Within r2SCAN molecular dynamics, the recoil ejection of Si(CH3) from the surface of Si(111), with one CH3 on each top Si atom (kick along the outward normal to the group Si(CH3) as a whole, which has 3 Si-Si bonds to the surface and whose Si lies 2.30 Å below the highest atom, 1.15 nm² cell at 0 K, one trajectory after a recoil of 8.971 eV) is found to have a kinetic energy of the Si(CH3) along the normal (at 8.43 fs) of 8.00 eV, a kinetic energy of the Si(CH3) along the normal (at 17.26 fs) of 5.87 eV, a kinetic energy of the Si(CH3) along the normal (at 29.26 fs) of 3.29 eV, a kinetic energy of the Si(CH3) along the normal (at 44.26 fs) of 1.62 eV, a kinetic energy of the Si(CH3) along the normal (at 65.26 fs) of 0.94 eV and a kinetic energy of the Si(CH3) along the normal (at 90.76 fs) of 0.72 eV.